Computed values

At the r²SCAN level, LaMn2PN [#63] shows a volume dependence of the magnetic moment, ∂ln m/∂ln V of 0.82 and a bulk modulus B of 107 GPa. According to r²SCAN, tetrataenite (FeNi) has a volume dependence of the magnetic moment, ∂ln m/∂ln V of 0.59 and a bulk modulus B of 192 GPa. At the r²SCAN level, La2Co3RuGe4 [#115] shows a volume dependence of the magnetic moment, ∂ln m/∂ln V of 2.13 and a bulk modulus B of 111 GPa. At the r²SCAN level, Ba2CaAsO6 [Fm-3m] shows a volume dependence of the magnetic moment, ∂ln m/∂ln V of 0.21 and a bulk modulus B of 121 GPa. According to r²SCAN+U, MnNbO4 [#6] has a volume dependence of the magnetic moment, ∂ln m/∂ln V of 0.12 and a bulk modulus B of 84.9 GPa. According to r²SCAN, Mn3Sn2 [R-3m] has a volume dependence of the magnetic moment, ∂ln m/∂ln V of 0.94 and a bulk modulus B of 47.0 GPa. According to r²SCAN+U, Ag6CoF12 [#2] has a volume dependence of the magnetic moment, ∂ln m/∂ln V of 0.10 and a bulk modulus B of 65.1 GPa. According to r²SCAN, AgCuOS [P21/m] has a volume dependence of the magnetic moment, ∂ln m/∂ln V of 0.82 and a bulk modulus B of 72.7 GPa. At the r²SCAN+U level, SrCoO3 (strontium cobaltite) [#166] shows a volume dependence of the magnetic moment, ∂ln m/∂ln V of 0.61 and a bulk modulus B of 153 GPa. At the r²SCAN level, La2Rh4Sb3Te [#115] shows a volume dependence of the magnetic moment, ∂ln m/∂ln V of 2.52 and a bulk modulus B of 119 GPa. At the r²SCAN level, Ba13Ca2 [#2] shows a volume dependence of the magnetic moment, ∂ln m/∂ln V of 0.41 and a bulk modulus B of 8.7 GPa. According to r²SCAN, ZrTi2 [Cmcm] has a volume dependence of the magnetic moment, ∂ln m/∂ln V of 22.3 and a bulk modulus B of 88.5 GPa.